Computed values

With PBEsol ΔSCF on r2SCAN+rVV10 geometries, we obtain for a C atom (bonded to O and 2 C; one of 2 alike) of intact adsorbed hexafluoroacetylacetone (enol) on fluorinated monoclinic HfO$_2$($\bar{1}$11) with a surface F density of 18.3 × 10¹⁴ cm⁻² (0.76 nm⁻² coverage) (remark: not checked against measurements; the surface is metastable, as it has a lower form; a bond of the surface opens) a C 1s BE shift from the C site in an isolated Hhfac molecule coordinated to O and 2 C (adjacent non-hydrogen atoms at 1.31, 1.36 and 1.52 Å) of 0.00 eV.
Calculations on a C atom (in C4F6; bonded to 2 F and C) of reacted hexafluorobutadiene (inserted into a surface Si-O bond) on dried amorphous SiO2, with strained, exposed Si and 1.4 free OH per nm² (coverage 0.69 per nm²) with r2SCAN ΔSCF on r2SCAN+rVV10 geometries (remark: not checked against measurements; one small patch, and a learned potential made the glass; the surface is metastable, as it has a lower form; other products may be lower) yield a C 1s CLS vs. the C site with 2 F and one C as bonded neighbors in gas-phase C$_4$F$_6$ of -0.64 eV, an initial-state contribution to the C 1s core-level shift relative to C bonded to 2 F and C in gas-phase C$_4$F$_6$ of -0.06 eV and a final-state contribution to the C 1s core-level shift relative to C bonded to 2 F and C in gas-phase C$_4$F$_6$ of -0.58 eV.
With RPBE ΔSCF on r2SCAN+rVV10 geometries, we obtain for a C atom (in C6H5S; bonded to 2 C and S, and to Ru of the surface) of reacted PhSH (split into C6H5S (on O and Ru) and H (on Ru)) on Ru(0001), with a quarter layer of O in hcp hollows (2×2) (coverage 0.99 per nm²) (remark: not checked against measurements; other products may be lower) a core-level C 1s binding-energy shift (relative to C bonded to 2 C and S in gaseous PhSH, after adding the adsorbate-free surface's work function) of -1.76 eV.
Calculations on the (Sb$_{\mathrm{Si}}$–C$_{\mathrm{i}}$) defect complex in diamond cubic Si (charge -1, atom: C with 3 Si at 1.77 to 1.79 Å, part of the defect) with HSE06 ΔSCF on r2SCAN geometries (remark: such values missed their lab check; one k-point can split like atoms by about 0.3 eV) yield a C 1s core-level binding energy shift relative to substitutional C on the Si site in charge state 0 of -3.11 eV.
With RPBE ΔSCF on r2SCAN+rVV10 geometries, we obtain for a C atom (bonded to 2 H, C and Al; one of 2 alike) of intact adsorbed AlEt3 on clean (100) surface of TiN (0.86 nm⁻² coverage) (remark: not checked against measurements; the hole is probably overscreened in this small cell) a core-level C 1s binding-energy shift (relative to C bonded to 2 H, C and Al in gaseous AlEt3, after adding the adsorbate-free surface's work function) of -2.18 eV.
With PBEsol ΔSCF on r2SCAN+rVV10 geometries, we obtain for a C atom (bonded to 3 F and C; C-F 1.34 to 1.35 Å, C-C 1.52 Å) of intact adsorbed hexafluoroacetylacetone (enol) on pristine Rh(111) (1.01 nm⁻² coverage) (remark: not checked against measurements) a core-level C 1s binding-energy shift (relative to C bonded to 3 F and C in gaseous Hhfac, 1.32, 1.34, 1.35 and 1.54 Å from its heavy neighbours, after adding the adsorbate-free surface's work function) of -2.39 eV.
Calculations on the (C$_{\mathrm{O}}$–H$_{\mathrm{i}}$) defect complex in monoclinic HfZrO$_4$ in Pc (polar orthorhombic phase, Hf and Zr in alternate (001) planes, charge -3, on the O site with 2 Hf at 2.13 to 2.25 Å and 2 Zr at 2.13 to 2.26 Å, atom: C with 2 Zr at 2.09 to 2.12 Å, 2 Hf at 2.10 to 2.15 Å and 3 O at 2.67 to 2.71 Å, part of the defect) with PBEsol ΔSCF on r2SCAN geometries (remark: such values missed their lab check) yield a C 1s core-level binding energy shift relative to substitutional C on the O site in charge state -2 of -0.02 eV.
Calculations on a C atom (bonded to 2 H, and to 3 Ir of the surface) of intact adsorbed CH2 on Ir(111)-(2×2) with 0.25 ML of O in fcc sites (0.98 nm⁻² coverage) with PBEsol ΔSCF on r2SCAN+rVV10 geometries (remark: not checked against measurements; partly dissociated, with a bond stretched by over 18%; at best metastable, as a reacted form is lower) yield a carbon 1s core-electron binding energy shift (ΔCEBE) from C bonded to 4 H in gaseous CH$_4$, after addition of the work function of the surface without adsorbate of -0.68 eV.